We ran r2SCAN meta-GGA on an O atom (bonded to 1 In, 1 Ga and 1 Zn; to 1 In, 1 Ga and 2 Zn without the defect; 2.98 Å from the defect) at an O vacancy (charge +2; the missing O was bonded to 2 In and 1 Ga; nearest metals In at 2.4 Å, In at 2.5 Å, Ga at 2.9 Å, Ga at 3.0 Å and Zn at 3.1 Å) in a-InGaZnO4 at a low density of 5.53 g/cm³ (remark: such values missed their lab check; a learned potential made the glass) and found that its oxygen-17 quadrupolar coupling C_Q is 5.30 MHz and its EFG asymmetry parameter η is 0.55.